According to DFT-r2SCAN, Cd₄S₂TeSe (I4̄m2, #119) has an atomic volume of 23.0 Å³ per atom.